Relaxed structures from a DFT study of these cases:
- a Ga vacancy with added 3 H near the interface of SiO2 on the polar faces of GaN
- a Ga vacancy near the interface of SiO2 on the polar faces of GaN

They can include metastable forms and reference structures, such as a clean host or a free molecule. Learned potentials proposed many of the starting structures, and made any amorphous part.

A periodic cell (Ga78H9N75O73Si33, charge +3, net moment 3 μB), relaxed in r2SCAN:
268
Lattice="11.4786 0 0 -0.4415 11.4701 0 0.483 -0.349 25.1699" pbc="T T T"
N 2.321 8.831 0.407
N 8.498 7.196 0.501
N 4.605 11.106 0.582
N 9.411 4.178 0.687
N 6.303 4.923 0.748
N 3.252 5.71 0.696
N 0.152 6.457 0.691
N 5.428 8.007 0.66
N 1.891 0.441 0.834
N 1.027 3.449 0.836
N 10.723 9.551 0.819
N 7.734 10.36 0.826
N 10.323 1.176 0.885
N 7.215 1.928 0.858
N 4.126 2.71 0.905
Ga 1.902 7.05 1.245
Ga 10.299 7.722 1.24
Ga 4.081 9.344 1.195
Ga 3.721 0.875 1.326
Ga 8.079 5.437 1.296
Ga 7.238 8.552 1.286
Ga 1.04 10.072 1.315
Ga 6.771 0.118 1.366
Ga 8.996 2.425 1.425
Ga 2.776 3.973 1.423
Ga 11.153 4.726 1.361
Ga 5.008 6.203 1.365
Ga 0.568 1.69 1.49
Ga 5.898 3.19 1.458
Ga 9.469 10.882 1.48
N 1.922 7.047 3.233
N 10.287 7.767 3.227
N 7.243 8.529 3.23
N 4.121 9.298 3.211
N 6.755 0.117 3.327
N 3.688 0.887 3.31
N 11.167 4.72 3.316
N 8.089 5.487 3.258
N 5.002 6.222 3.285
N 1.04 10.064 3.277
N 0.591 1.673 3.411
N 8.963 2.433 3.377
N 5.883 3.184 3.382
N 2.78 3.97 3.35
N 9.432 10.843 3.403
Ga 5.476 8.011 3.783
Ga 3.222 5.764 3.925
Ga 0.145 6.516 3.9
Ga 8.551 7.251 3.914
Ga 2.368 8.814 3.918
Ga 10.752 9.536 3.931
Ga 7.648 10.319 3.938
Ga 4.549 11.074 3.938
Ga 1.919 0.377 3.955
Ga 10.297 1.166 4.017
Ga 7.199 1.898 3.991
Ga 4.104 2.681 3.973
Ga 1.014 3.467 3.989
Ga 9.402 4.227 3.966
Ga 6.343 4.971 3.955
N 5.63 7.897 5.766
N 1.893 0.391 5.918
N 7.174 1.906 5.933
N 4.089 2.732 5.929
N 1.006 3.468 5.924
N 9.387 4.237 5.916
N 6.331 4.982 5.903
N 3.23 5.78 5.873
N 0.154 6.521 5.878
N 8.565 7.248 5.876
H 5.042 8.703 5.926
N 2.306 8.847 5.892
N 10.714 9.557 5.891
N 7.625 10.328 5.896
N 4.527 11.118 5.917
N 10.286 1.165 5.966
Ga 8.939 2.449 6.538
Ga 11.159 4.734 6.535
Ga 4.989 6.209 6.519
Ga 1.915 7.044 6.521
Ga 10.302 7.779 6.54
Ga 7.302 8.539 6.523
Ga 9.396 10.833 6.543
Ga 6.755 0.127 6.575
Ga 3.629 0.977 6.555
Ga 0.587 1.686 6.567
Ga 5.876 3.21 6.556
Ga 2.748 4.012 6.552
Ga 8.074 5.499 6.586
Ga 0.932 10.113 6.581
Ga 3.731 9.658 6.828
N 6.759 0.159 8.529
N 3.634 0.949 8.506
N 0.601 1.683 8.525
N 8.917 2.462 8.469
N 5.846 3.251 8.508
N 2.715 4.036 8.498
N 11.144 4.726 8.485
N 4.968 6.218 8.475
N 1.925 7.063 8.452
N 10.268 7.801 8.502
N 7.416 8.621 8.456
N 9.418 10.825 8.498
N 8.037 5.511 8.56
N 4.045 9.406 8.618
N 0.977 10.111 8.561
H 5.124 7.202 8.706
Ga 10.267 1.189 9.026
Ga 0.161 6.521 9.02
Ga 7.164 1.965 9.146
Ga 4.049 2.76 9.073
Ga 9.38 4.218 9.141
Ga 1.903 0.416 9.229
Ga 0.976 3.468 9.195
Ga 3.192 5.784 9.19
Ga 8.534 7.251 9.239
Ga 2.304 8.814 9.179
Ga 10.72 9.556 9.222
Ga 7.657 10.392 9.207
Ga 4.546 11.179 9.157
Ga 6.284 4.993 9.254
H 5.652 7.941 10.421
N 10.234 1.197 10.903
N 0.235 6.53 10.898
N 3.99 2.777 10.956
N 7.128 1.961 11.098
N 9.364 4.215 11.084
N 3.242 5.778 11.129
N 2.37 8.828 11.129
N 7.74 10.375 11.148
N 4.55 11.185 11.123
N 0.906 3.442 11.225
N 8.522 7.27 11.202
N 1.929 0.423 11.296
N 6.22 4.965 11.272
N 10.782 9.497 11.261
N 5.522 8.049 11.432
Ga 4.145 9.372 11.388
Ga 11.108 4.845 11.637
Ga 0.43 1.588 11.725
Ga 8.924 2.424 11.686
Ga 5.722 3.116 11.736
Ga 10.36 7.608 11.709
Ga 9.54 10.93 11.702
Ga 6.804 0.173 11.753
Ga 3.747 1.064 11.751
Ga 2.717 3.993 11.809
Ga 8.027 5.449 11.792
Ga 1.902 7.021 11.775
Ga 1.074 10.068 11.912
Ga 4.921 6.234 12.015
Ga 7.346 8.636 11.97
O 10.66 6.06 13.097
O 10.965 0.35 13.204
O 4.868 2.016 13.209
H 2.766 3.952 13.334
O 8.911 1.974 13.442
O 6.19 11.222 13.47
O 8.191 5.312 13.577
O 1.381 9.766 13.686
O 4.773 6.427 13.841
O 7.485 8.903 13.754
H 2.248 7.489 14.05
Si 9.814 0.932 14.276
Si 9.61 5.582 14.273
Si 7.104 10.324 14.446
Si 4.935 2.374 14.82
O 2.803 7.872 14.805
O 8.507 11.117 14.768
O 6.008 3.612 14.888
O 10.143 4.239 14.966
Si 2.273 9.543 14.97
O 3.622 10.408 14.953
Si 3.918 6.548 15.179
O 2.816 5.38 15.316
O 9.611 6.818 15.313
O 3.475 2.822 15.361
O 10.543 1.672 15.507
O 5.388 1.112 15.708
O 0.952 3.45 15.726
O 6.135 10.19 15.755
Si 10.853 3.195 15.972
Si 2.466 3.925 15.974
O 7.309 5.863 16.023
Si 4.757 10.997 15.99
Si 6.728 4.33 16.165
O 1.519 9.588 16.354
Si 8.481 6.942 16.453
O 4.673 6.866 16.579
O 7.841 3.315 16.727
O 8.145 8.517 16.672
O 10.454 9.854 16.83
O 5.533 4.501 17.259
O 10.293 3.371 17.495
O 2.611 4.098 17.544
Si 0.416 9.566 17.531
Si 8.977 9.653 17.491
O 4.187 10.75 17.478
O 8.066 10.977 17.679
Si 5.218 5.967 17.888
O 9.064 6.457 17.882
Si 8.764 3.212 18.07
O 0.48 8.113 18.25
O 0.821 10.74 18.572
O 6.554 6.45 18.698
O 8.528 1.821 18.833
Si 2.705 4.873 18.943
O 4.013 5.84 18.942
Si 4.818 -0.166 18.993
Si 7.951 0.323 18.983
O 9.36 9.212 19.011
O 6.353 0.31 19.106
O 8.281 4.361 19.117
Si 8.086 5.97 19.081
O 3.898 1.162 19.199
O 1.42 5.805 19.223
Si 0.945 7.308 19.581
O 2.866 3.664 19.981
O 3.981 10.096 20.025
Si 1.101 -0.14 20.077
O 1.509 1.422 20.172
Si 2.996 2.079 20.195
O 2.197 8.103 20.227
O 8.063 11.069 20.331
Si 9.354 10.107 20.372
O 8.55 6.613 20.482
O 10.621 11.094 20.545
O 11.184 7.173 20.627
Si 2.813 9.417 20.938
O 1.652 10.54 21.085
Si 9.732 7.377 21.285
O 9.38 8.947 21.485
O 3.75 2.051 21.625
O 5.498 0.072 22.287
O 3.225 8.976 22.465
Si 4.684 1.379 22.694
O 9.706 6.769 22.818
O 5.891 2.287 23.373
O 5.699 8.924 23.361
O 4.992 4.325 23.545
O 11.14 4.518 23.511
O 2.384 4.931 23.538
O 1.177 7.561 23.459
O 9.759 2.198 23.626
O 8.482 4.464 23.569
O 1.117 1.165 23.713
O 7.002 6.491 23.66
O 4.363 6.782 23.719
O 7.786 -0.27 23.785
O 8.252 8.597 23.845
Si 2.266 8.678 23.759
O 9.913 10.61 23.801
Ga 5.607 10.66 23.78
O 3.699 0.85 23.894
Ga 0.824 5.828 23.9
Si 8.59 7.031 23.943
O 1.53 10.131 23.887
Si 9.857 3.738 24.035
Ga 6.743 4.428 23.98
Ga 10.849 0.859 24.077
Si 3.813 5.293 24.084
Si 5.75 7.539 24.067
Si 2.261 0.205 24.247
Si 8.447 10.145 24.225
H 7.725 1.541 25.003
H 1.51 3.048 24.982
H 11.157 9.331 24.973
H 4.668 2.395 25.06

A periodic cell (Ga78H9N75O73Si33, charge +3, net moment 3 μB), relaxed in r2SCAN:
268
Lattice="11.4786 0 0 -0.4415 11.4701 0 0.483 -0.349 25.1699" pbc="T T T"
N 2.259 8.868 0.388
N 8.471 7.202 0.484
N 4.593 11.179 0.563
N 9.368 4.198 0.692
N 6.256 4.865 0.706
N 3.18 5.729 0.67
N 0.108 6.491 0.685
N 5.398 8.021 0.742
N 1.875 0.479 0.834
N 0.987 3.481 0.841
N 10.687 9.581 0.816
N 7.723 10.411 0.806
N 10.306 1.209 0.894
N 7.197 1.94 0.882
N 4.091 2.749 0.946
Ga 3.997 9.434 1.061
Ga 8.008 5.442 1.241
Ga 1.86 7.077 1.22
Ga 10.262 7.747 1.226
Ga 7.279 8.598 1.197
Ga 3.696 0.916 1.325
Ga 11.108 4.758 1.339
Ga 4.958 6.116 1.262
Ga 1 10.114 1.296
Ga 6.752 0.139 1.365
Ga 8.973 2.449 1.424
Ga 2.731 4.003 1.419
Ga 0.549 1.718 1.489
Ga 5.869 3.18 1.497
Ga 9.45 10.92 1.481
N 4.023 9.387 3.122
N 8.036 5.515 3.247
N 4.948 6.249 3.241
N 1.877 7.065 3.222
N 10.237 7.794 3.229
Ga 5.372 8.083 3.154
N 7.195 8.573 3.198
N 6.737 0.144 3.332
N 3.659 0.915 3.32
N 11.129 4.74 3.316
N 0.998 10.091 3.269
N 0.567 1.692 3.42
N 8.938 2.456 3.392
N 5.85 3.204 3.42
N 2.748 3.996 3.361
N 9.398 10.862 3.415
Ga 9.361 4.258 3.949
Ga 6.289 5.01 3.933
Ga 3.177 5.791 3.921
Ga 0.1 6.537 3.887
Ga 8.491 7.286 3.886
Ga 2.314 8.829 3.896
Ga 10.724 9.557 3.934
Ga 4.53 11.115 3.929
Ga 1.896 0.393 3.955
Ga 10.275 1.187 4.02
Ga 7.179 1.923 4.004
Ga 4.066 2.699 3.99
Ga 0.981 3.488 3.988
Ga 7.615 10.345 3.95
H 5.465 8.028 5.188
N 1.888 0.387 5.923
N 0.981 3.471 5.933
N 9.341 4.278 5.934
N 6.259 5.016 5.885
N 3.199 5.776 5.875
N 0.111 6.527 5.88
N 8.489 7.32 5.86
N 2.332 8.833 5.868
N 10.732 9.564 5.903
N 7.619 10.343 5.916
N 4.542 11.109 5.901
N 10.276 1.179 5.983
N 7.17 1.933 5.958
N 4.069 2.709 5.956
N 5.419 8.056 6.201
Ga 8.936 2.471 6.538
Ga 2.735 4.002 6.55
Ga 11.135 4.739 6.523
Ga 7.998 5.568 6.473
Ga 1.886 7.05 6.504
Ga 10.264 7.796 6.529
Ga 9.405 10.831 6.538
Ga 6.745 0.145 6.573
Ga 3.642 0.909 6.553
Ga 0.591 1.678 6.567
Ga 5.849 3.226 6.555
Ga 4.931 6.216 6.597
Ga 7.243 8.591 6.611
Ga 4.043 9.376 6.578
Ga 0.998 10.089 6.572
N 1.9 7.048 8.445
N 6.774 0.153 8.546
N 3.643 0.911 8.517
N 0.617 1.658 8.54
N 8.942 2.441 8.492
N 5.863 3.233 8.521
N 2.737 4.005 8.508
H 8.269 4.707 8.532
N 11.204 4.695 8.49
N 7.831 5.622 8.482
N 4.853 6.055 8.502
N 10.255 7.771 8.502
N 7.426 8.62 8.523
N 3.926 9.509 8.493
N 9.432 10.787 8.504
N 0.992 10.089 8.567
Ga 10.301 1.109 9.045
Ga 0.152 6.513 9.046
Ga 4.066 2.725 9.092
Ga 7.173 1.955 9.185
Ga 1.055 3.42 9.231
Ga 2.285 8.778 9.194
Ga 10.735 9.521 9.242
Ga 7.673 10.388 9.247
Ga 4.566 11.187 9.187
Ga 1.918 0.383 9.258
Ga 6.163 4.977 9.344
Ga 3.127 5.78 9.255
Ga 8.547 7.263 9.285
Ga 9.746 3.913 9.353
H 5.583 7.905 10.437
N 10.239 1.178 10.922
N 0.236 6.51 10.908
N 4 2.751 10.974
N 7.135 1.946 11.127
N 2.385 8.781 11.126
N 4.551 11.15 11.149
N 9.399 4.177 11.161
N 3.223 5.76 11.168
N 8.522 7.245 11.225
N 7.753 10.36 11.177
N 1.939 0.398 11.31
N 0.91 3.414 11.252
N 6.217 4.943 11.311
N 10.793 9.471 11.278
N 5.505 8.031 11.455
Ga 4.123 9.353 11.525
Ga 11.163 4.851 11.726
Ga 10.37 7.581 11.748
Ga 9.553 10.9 11.743
Ga 6.809 0.15 11.78
Ga 3.754 1.045 11.804
Ga 0.439 1.548 11.772
Ga 8.918 2.372 11.761
Ga 5.723 3.093 11.799
Ga 2.734 3.976 11.847
Ga 8.022 5.436 11.825
Ga 1.899 7.002 11.856
Ga 7.328 8.617 11.996
Ga 1.099 10.031 11.955
Ga 4.899 6.215 12.09
O 10.634 6.062 13.108
O 10.972 0.335 13.22
O 4.89 2.018 13.235
H 2.753 3.917 13.368
H 1.655 6.929 13.357
O 8.916 1.945 13.5
O 6.208 11.232 13.495
O 8.202 5.269 13.593
O 1.478 9.761 13.681
O 7.463 8.9 13.772
O 4.813 6.327 13.883
Si 9.835 0.906 14.328
Si 9.611 5.565 14.307
Si 7.093 10.32 14.488
O 8.522 11.088 14.792
Si 4.97 2.418 14.856
O 6.068 3.63 14.879
O 3.158 8.066 14.905
O 10.175 4.219 14.958
Si 2.396 9.495 14.973
O 3.571 10.63 14.954
Si 3.911 6.662 15.194
O 3.514 2.909 15.342
O 9.625 6.818 15.317
O 2.793 5.477 15.355
O 10.597 1.665 15.519
O 0.993 3.478 15.715
O 5.452 1.185 15.76
O 6.103 10.218 15.772
Si 10.907 3.196 15.982
Si 2.497 4.007 15.975
O 7.355 5.857 16.032
Si 4.736 11.069 16.008
Si 6.772 4.327 16.181
O 1.539 9.588 16.317
Si 8.504 6.952 16.47
O 4.753 6.8 16.599
O 7.909 3.318 16.716
O 8.182 8.532 16.666
O 10.491 9.881 16.849
O 5.604 4.45 17.301
O 10.346 3.368 17.501
Si 0.479 9.604 17.515
Si 9.019 9.66 17.501
O 4.189 10.812 17.5
O 2.649 4.088 17.552
O 8.103 10.98 17.686
Si 5.254 5.928 17.901
O 9.1 6.47 17.891
Si 8.812 3.211 18.073
O 0.512 8.171 18.286
O 0.883 10.801 18.546
O 6.59 6.425 18.712
O 8.565 1.821 18.835
Si 2.729 4.868 18.95
Si 4.853 -0.158 19.027
Si 7.99 0.323 18.994
O 4.056 5.804 18.968
O 9.379 9.203 19.02
O 6.397 0.294 19.129
O 8.343 4.362 19.121
Si 8.122 5.968 19.087
O 1.438 5.81 19.186
O 3.962 1.175 19.291
Si 0.98 7.309 19.576
O 2.851 3.671 20.004
O 4.017 10.067 20.016
Si 1.162 -0.133 20.072
O 2.258 8.053 20.233
O 1.604 1.408 20.294
Si 3.077 2.108 20.289
O 8.114 11.076 20.343
Si 9.406 10.114 20.369
O 8.583 6.627 20.48
O 10.668 11.109 20.514
O 11.226 7.159 20.641
Si 2.85 9.388 20.922
O 1.662 10.475 21.064
Si 9.767 7.383 21.28
O 9.444 8.96 21.492
O 3.905 2.199 21.68
O 5.381 0.067 22.277
O 3.228 8.953 22.463
Si 4.807 1.482 22.772
O 9.684 6.762 22.814
O 4.919 4.457 23.489
O 11.067 4.566 23.531
O 2.311 5.063 23.495
O 1.073 7.661 23.48
O 5.698 8.989 23.497
O 6.028 2.232 23.555
O 9.735 2.221 23.629
O 8.367 4.442 23.612
O 7.813 -0.227 23.742
O 1.123 1.238 23.735
O 6.97 6.573 23.666
Si 2.229 8.727 23.73
Ga 5.624 10.753 23.738
O 4.289 6.899 23.797
O 9.939 10.656 23.803
O 3.714 0.981 23.933
Ga 6.615 3.995 23.909
Ga 0.74 5.905 23.868
Si 8.541 7.041 23.907
O 8.308 8.635 23.858
O 1.572 10.215 23.861
Si 9.784 3.766 24.026
Si 3.757 5.374 24.033
Ga 10.857 0.908 24.069
Si 5.731 7.558 24.092
Si 2.293 0.288 24.235
Si 8.464 10.191 24.194
H 7.668 1.562 25.025
H 1.473 3.069 24.987
H 11.114 9.36 24.968
H 4.651 2.425 25.099

A periodic cell (Ga78H9N75O73Si33, charge +2, net moment 2 μB), relaxed in r2SCAN:
268
Lattice="11.4786 0 0 -0.4415 11.4701 0 0.483 -0.349 25.1699" pbc="T T T"
N 2.301 8.854 0.406
N 8.474 7.228 0.519
N 4.588 11.131 0.58
N 9.393 4.204 0.695
N 3.242 5.738 0.712
N 0.13 6.481 0.695
N 5.407 8.035 0.668
N 1.87 0.458 0.833
N 1.013 3.471 0.841
N 6.283 4.962 0.771
N 10.702 9.57 0.821
N 7.715 10.373 0.835
N 10.304 1.197 0.891
N 7.197 1.96 0.859
N 4.111 2.736 0.901
Ga 1.883 7.07 1.25
Ga 4.06 9.371 1.204
Ga 3.702 0.9 1.319
Ga 8.063 5.465 1.313
Ga 10.276 7.745 1.253
Ga 7.2 8.574 1.327
Ga 1.019 10.09 1.318
Ga 6.756 0.147 1.361
Ga 8.979 2.449 1.432
Ga 2.763 3.996 1.43
Ga 11.138 4.748 1.367
Ga 4.991 6.248 1.403
Ga 0.552 1.71 1.494
Ga 5.879 3.221 1.468
Ga 9.452 10.901 1.488
N 1.898 7.056 3.231
N 10.258 7.786 3.238
N 4.082 9.338 3.201
N 6.746 0.149 3.315
N 3.668 0.914 3.298
N 11.151 4.735 3.319
N 8.07 5.508 3.269
N 4.983 6.274 3.323
N 7.186 8.552 3.276
N 1.014 10.082 3.274
N 0.578 1.689 3.412
N 8.951 2.455 3.381
N 5.865 3.213 3.39
N 2.767 3.987 3.355
N 9.417 10.86 3.408
Ga 3.204 5.779 3.941
Ga 0.122 6.532 3.905
Ga 8.516 7.276 3.93
Ga 5.402 8.073 3.903
Ga 2.336 8.827 3.914
Ga 10.736 9.553 3.949
Ga 7.631 10.348 3.948
Ga 4.538 11.111 3.928
Ga 1.908 0.391 3.956
Ga 10.285 1.184 4.022
Ga 7.185 1.925 3.993
Ga 4.088 2.695 3.986
Ga 1.001 3.481 3.995
Ga 9.385 4.248 3.975
Ga 6.32 5.004 3.971
N 1.891 0.389 5.912
N 7.171 1.93 5.934
N 4.079 2.708 5.939
N 0.998 3.47 5.926
N 9.373 4.254 5.923
N 6.307 5.006 5.916
N 3.219 5.768 5.885
N 0.129 6.528 5.878
N 8.502 7.281 5.884
N 5.391 8.059 5.886
N 2.33 8.837 5.875
N 10.733 9.564 5.907
N 7.624 10.346 5.899
N 4.541 11.119 5.892
N 10.283 1.177 5.967
Ga 3.645 0.912 6.547
Ga 8.936 2.462 6.542
Ga 11.151 4.737 6.538
Ga 4.976 6.266 6.526
Ga 1.906 7.047 6.505
Ga 10.274 7.787 6.54
Ga 7.15 8.553 6.468
Ga 4.083 9.349 6.502
Ga 9.406 10.842 6.545
Ga 6.749 0.144 6.557
Ga 0.593 1.682 6.566
Ga 5.857 3.222 6.556
Ga 2.748 4 6.556
Ga 8.053 5.518 6.592
Ga 1.002 10.092 6.574
H 8.466 8.908 8.059
N 1.949 7.051 8.437
N 7.528 8.658 8.399
N 6.753 0.156 8.526
N 3.634 0.922 8.502
N 0.615 1.681 8.525
N 8.924 2.455 8.472
N 5.843 3.223 8.506
N 2.723 4.021 8.501
N 11.149 4.719 8.483
N 4.985 6.18 8.495
N 10.279 7.784 8.507
N 4.058 9.422 8.473
N 9.441 10.837 8.509
N 8.03 5.493 8.567
N 1.019 10.097 8.557
H 5.271 7.09 8.847
H 4.81 8.804 8.77
Ga 10.285 1.189 9.028
Ga 0.177 6.52 9.015
Ga 7.169 1.959 9.146
Ga 4.046 2.738 9.076
Ga 9.388 4.212 9.144
Ga 4.539 11.194 9.149
Ga 1.905 0.406 9.234
Ga 0.983 3.465 9.197
Ga 3.201 5.77 9.201
Ga 2.321 8.796 9.158
Ga 10.751 9.547 9.224
Ga 7.663 10.432 9.233
Ga 6.286 4.947 9.269
Ga 8.533 7.213 9.267
N 10.24 1.188 10.907
N 0.242 6.522 10.882
N 3.991 2.76 10.96
N 7.13 1.952 11.096
N 9.363 4.21 11.084
N 3.244 5.769 11.119
N 2.398 8.797 11.092
N 4.541 11.154 11.119
N 0.907 3.434 11.224
N 8.512 7.265 11.214
N 7.741 10.371 11.158
N 1.931 0.409 11.294
N 6.221 4.948 11.275
N 10.793 9.485 11.26
Ga 11.113 4.847 11.629
Ga 4.107 9.378 11.59
Ga 0.438 1.579 11.724
Ga 8.93 2.418 11.686
Ga 10.37 7.59 11.707
N 5.48 8.069 11.73
Ga 9.553 10.917 11.711
Ga 6.8 0.169 11.75
Ga 3.744 1.056 11.768
Ga 5.722 3.105 11.751
Ga 2.72 3.994 11.812
Ga 8.022 5.438 11.808
Ga 1.908 7.002 11.806
Ga 1.096 10.037 11.916
Ga 7.347 8.633 11.985
Ga 4.904 6.193 12.052
O 10.624 6.062 13.071
O 10.946 0.322 13.211
O 4.885 2.028 13.22
H 2.759 3.962 13.336
H 1.705 6.926 13.314
O 8.92 1.983 13.443
O 6.178 11.233 13.466
O 8.181 5.312 13.59
O 1.497 9.743 13.642
O 7.519 8.945 13.767
O 4.818 6.304 13.872
Si 9.816 0.941 14.284
Si 9.607 5.588 14.273
Si 7.085 10.355 14.466
Si 4.959 2.418 14.832
O 8.478 11.159 14.807
O 6.061 3.626 14.885
O 3.187 8.075 14.912
Si 2.387 9.484 14.947
O 10.153 4.247 14.96
O 3.541 10.639 14.956
Si 3.926 6.664 15.184
O 3.51 2.915 15.342
O 9.625 6.826 15.31
O 2.801 5.49 15.358
O 10.588 1.69 15.482
O 0.984 3.5 15.701
O 6.088 10.219 15.746
O 5.431 1.186 15.753
Si 10.896 3.213 15.954
Si 2.492 4.017 15.956
Si 4.724 11.069 15.987
O 7.364 5.832 16.053
Si 6.773 4.305 16.184
O 1.5 9.551 16.278
Si 8.509 6.936 16.466
O 4.775 6.791 16.591
O 7.901 3.285 16.72
O 8.146 8.507 16.67
O 10.454 9.852 16.842
O 5.613 4.436 17.316
O 10.349 3.363 17.486
O 2.631 4.104 17.541
Si 0.449 9.561 17.479
Si 8.98 9.639 17.493
O 4.195 10.791 17.489
O 8.067 10.962 17.687
Si 5.271 5.922 17.894
O 9.11 6.471 17.896
Si 8.821 3.196 18.063
O 0.489 8.134 18.262
O 0.866 10.744 18.52
O 6.601 6.413 18.726
O 8.582 1.807 18.835
Si 2.734 4.882 18.934
Si 4.839 -0.143 19.001
Si 7.972 0.322 18.988
O 4.064 5.81 18.959
O 9.336 9.179 19.014
O 6.375 0.333 19.124
O 8.354 4.348 19.113
Si 8.136 5.956 19.089
O 3.924 1.186 19.224
O 1.455 5.826 19.214
Si 0.97 7.322 19.578
Si 1.118 -0.143 20.02
O 2.854 3.675 19.985
O 4.004 10.116 20.036
O 1.505 1.425 20.129
Si 2.985 2.092 20.19
O 2.225 8.113 20.231
O 8.079 11.061 20.339
Si 9.366 10.092 20.358
O 8.598 6.589 20.499
O 10.636 11.079 20.482
O 11.223 7.172 20.647
Si 2.826 9.437 20.932
O 1.657 10.554 21.055
Si 9.766 7.376 21.297
O 9.416 8.948 21.488
O 3.696 2.058 21.644
O 5.478 0.087 22.285
O 3.216 9.008 22.473
Si 4.653 1.388 22.693
O 9.715 6.79 22.846
O 5.864 2.289 23.366
O 5.691 8.946 23.365
O 11.13 4.53 23.519
O 1.169 7.576 23.455
O 9.739 2.222 23.635
O 4.984 4.343 23.57
O 8.466 4.486 23.581
O 2.375 4.952 23.56
O 1.098 1.187 23.717
O 6.995 6.52 23.671
O 4.355 6.803 23.726
O 7.767 -0.247 23.801
O 8.243 8.624 23.836
Si 2.249 8.701 23.759
O 9.893 10.636 23.807
Ga 5.587 10.683 23.784
O 3.68 0.849 23.9
Ga 0.809 5.847 23.906
O 1.497 10.148 23.882
Si 9.841 3.761 24.045
Ga 6.73 4.485 24.004
Si 8.584 7.064 23.956
Ga 10.83 0.883 24.085
Si 3.806 5.316 24.101
Si 5.737 7.566 24.078
Si 2.236 0.219 24.249
Si 8.429 10.167 24.235
H 7.706 1.581 25.004
H 1.497 3.071 24.987
H 11.136 9.346 24.975
H 4.661 2.428 25.056
